Simulation summary

MoSeTe [C2/m], nanosheet, 1 monolayer; GLLB-SC; calculated energy band gap 1.8 eV
(100) CoNi3 surface [I4/mmm], 3.5-Å-thick slab; GGA-PBEsol; mean NN distance 2.352 Å; slab thickness between the outermost nuclei 1.724 Å; shortest interatomic contact 2.345 Å